Computed values

Within PBEsol+D3(BJ), a neutral Al-on-In antisite in In2GaAlO6 [P-6m2] (30-atom cell, from the pure elements) (remark: doubtful: it includes the strain energy of another functional's geometry) is found to have a formation energy E_f of -3.1 eV.
A neutral H vacancy (site 1 of 2) in alpha-LiH2N [I-4] (32-atom cell, from the pure elements) was studied in PET-OMat-S+D3(BJ) (machine-learned potential), where its formation energy E_f equals 2.6 eV.
Neutral antisite indium on the cadmium sublattice (In_Cd) in rhombohedral CdInAlO₄ (cadmium indium aluminum oxide) [R3m] (relative to the pure elements, supercell of 28 atoms) was studied in MACE-MPA-0 (machine-learned potential), where its formation energy E_f equals -0.7 eV.
Within r2SCAN, neutral antisite aluminum on the arsenic sublattice (Al_As) (site 3 of 4) in rhombohedral Ga₅AlAs₆ (gallium aluminum arsenide) [R3] (relative to the pure elements, supercell of 48 atoms) (remark: doubtful: it includes the strain energy of another functional's geometry) is found to have a formation energy E_f of 3.2 eV.
Within PET-OMat-S (machine-learned potential), a neutral tellurium-site vacancy (V_Te) (next to 3 Bi) in a sheet of Bi₂GeTe₄ (relative to the pure elements, supercell of 28 atoms) is found to have a formation energy E_f of 1.3 eV.
Within LDA, a neutral cadmium-site vacancy (V_Cd) (site 4 of 4) in rhombohedral Cd₆SSe₅ [R3] (relative to the pure elements, supercell of 24 atoms) (remark: doubtful: it includes the strain energy of another functional's geometry) is found to have a formation energy E_f of 3.7 eV.
Neutral antisite aluminum on the titanium sublattice (Al_Ti) in trigonal TiV₃Al₂C₂ (titanium vanadium aluminum carbide) [P3m1] (relative to the pure elements, supercell of 32 atoms) was studied in PBEsol, where its formation energy E_f equals 1.7 eV.
Within vdW-DF-cx, a neutral oxygen-site vacancy (V_O) (next to 2 Si) in orthorhombic O₆Si₂Ti [C222] (relative to the pure elements, supercell of 36 atoms) (remark: doubtful: it includes the strain energy of another functional's geometry) is found to have a formation energy E_f of 5.5 eV.
Within r2SCAN+rVV10, a neutral nitrogen-site vacancy (V_N) in hexagonal LiBa₃N (lithium barium nitride) [P6₃/mmc] (relative to the pure elements, supercell of 30 atoms) (remark: doubtful: it includes the strain energy of another functional's geometry) is found to have a formation energy E_f of 2.5 eV.
Within PBEsol, a neutral selenium-site vacancy (V_Se) (site 4 of 4) in monoclinic AsCsSe₂ [P2₁/c] (relative to the pure elements, supercell of 32 atoms) is found to have a formation energy E_f of 1.0 eV.
A neutral O interstitial in In4Sb3As [P-43m] (32-atom cell, from the pure elements) was studied in MACE-MPA-0 (machine-learned potential) (remark: doubtful), where its formation energy E_f equals -1.0 eV.
A neutral gallium-site vacancy (V_Ga) (next to 1 As and 3 P) in trigonal As₂Ga₃P [P3m1] (24-atom supercell under +0.5% (0001) biaxial strain ({111} of the parent cubic lattice), pure-element chemical potentials) was studied in r2SCAN (remark: doubtful: it includes the strain energy of another functional's geometry), where its formation energy E_f equals 4.4 eV.
Within MACE-MPA-0 (machine-learned potential), neutral hydrogen at an interstitial site (Hᵢ) in rhombohedral Hf₃N₈Si₃ [R3] (relative to the pure elements, supercell of 28 atoms) is found to have a formation energy E_f of -0.2 eV.
A neutral N vacancy in Al3InN4 [P-43m] (32-atom cell, from the pure elements) was studied in r2SCAN, where its formation energy E_f equals 4.8 eV.
Within optB88-vdW, a neutral titanium-site vacancy (V_Ti) (site 2 of 4) in monoclinic Ti₇NbN₈ (titanium niobium nitride) [C2/m] (relative to the pure elements, supercell of 32 atoms) (remark: doubtful: it includes the strain energy of another functional's geometry) is found to have a formation energy E_f of 3.3 eV.
Within PBE, neutral hydrogen at an interstitial site (Hᵢ) in α-cristobalite O₂Si [P4₁2₁2] (in the silicon-rich limit, using a cell of 24 atoms) is found to have a formation energy E_f of 2.5 eV.
Within PBE, neutral antisite aluminum on the antimony sublattice (Al_Sb) (site 4 of 6) in trigonal InGaAl₄Sb₆ (indium gallium aluminum antimonide) [P3m1] (relative to the pure elements, supercell of 36 atoms) (remark: doubtful) is found to have a formation energy E_f of 1.6 eV.
Within BLYP, a neutral phosphorus-site vacancy (V_P) (next to 6 Ag and 3 Ca) in hexagonal CaAgP (calcium silver phosphide) [P-62m] (relative to the pure elements, supercell of 27 atoms) (remark: doubtful: it includes the strain energy of another functional's geometry) is found to have a formation energy E_f of 1.5 eV.
A neutral Se-on-S antisite (site 4 of 4) in W3S4Se2 [P3m1] (36-atom cell, from the pure elements) was studied in rev-vdW-DF2, where its formation energy E_f equals 0.7 eV.
Within MS2, a neutral native iodine interstitial (Iᵢ) in zinc-blende CuI (in the iodine-rich limit, using a cell of 32 atoms) (remark: doubtful: it includes the strain energy of another functional's geometry) is found to have a formation energy E_f of 2.0 eV.
A neutral C-on-W antisite in WSiC2 [R3m] (28-atom cell, from the pure elements) was studied in r2SCAN, where its formation energy E_f equals 2.0 eV.
Neutral oxygen at an interstitial site (Oᵢ) in orthorhombic K₅RbS₆ (potassium rubidium sulfide) [Amm2] (relative to the pure elements, supercell of 36 atoms) was studied in PBE+D3 (remark: doubtful: it includes the strain energy of another functional's geometry), where its formation energy E_f equals -1.4 eV.
Within PBEsol, a neutral Ga-on-P antisite (site 2 of 3) in In3Ga2P3As2 [Imm2] (30-atom cell, from the pure elements) (remark: doubtful: it includes the strain energy of another functional's geometry) is found to have a formation energy E_f of 2.3 eV.
A neutral Si vacancy (next to 4 Ge) in SnSi2CGe2 [P3m1] (24-atom cell, from the pure elements) was studied in PET-MAD-S 1.6 (machine-learned potential), where its formation energy E_f equals 2.5 eV.
Within RPBE, a neutral Sb-on-Al antisite (site 2 of 6) in Al2AsSb [P1] (24-atom cell, from the pure elements) (remark: doubtful: it includes the strain energy of another functional's geometry) is found to have a formation energy E_f of 2.1 eV.
A neutral niobium-site vacancy (V_Nb) (site 1 of 2) in orthorhombic Nb₃WSi₈ (niobium tungsten silicide) [Immm] (relative to the pure elements, supercell of 36 atoms) was studied in SevenNet-0 (machine-learned potential), where its formation energy E_f equals 2.3 eV.
Within PBE, a neutral Si vacancy (site 1 of 3) in GeSi5 [I-4m2] (30-atom cell, Ge-rich) is found to have a formation energy E_f of 3.3 eV.
Within r2SCAN, a neutral nickel-site vacancy (V_Ni) in tetragonal B₂CNi₂Y [I4/mmm] (relative to the pure elements, supercell of 30 atoms) (remark: doubtful: it includes the strain energy of another functional's geometry) is found to have a formation energy E_f of 2.1 eV.
A neutral single vacancy (V_Sn) in alpha-Sn (relative to the pure elements, supercell of 32 atoms) was studied in MACE-MPA-0 (machine-learned potential), where its formation energy E_f equals 1.0 eV. When Sn (I41/amd) is measured, the vacancy formation energy is 0.51 eV (single-vacancy assignment uncertain).
Within PBEsol, a neutral P-on-In antisite (site 1 of 4) in In4GaP3As2 [Cm] (30-atom cell, from the pure elements) is found to have a formation energy E_f of 1.8 eV.
Within MS2, a neutral cesium-site vacancy (V_Cs) (site 2 of 2) in orthorhombic Cs₃F₂H [Immm] (relative to the pure elements, supercell of 30 atoms) (remark: doubtful: it includes the strain energy of another functional's geometry) is found to have a formation energy E_f of 3.1 eV.
A neutral indium-site vacancy (V_In) in hexagonal CsInO₂ (cesium indium oxide) [P6₃/mmc] (relative to the pure elements, supercell of 32 atoms) was studied in MACE-MPA-0 (machine-learned potential), where its formation energy E_f equals 6.7 eV.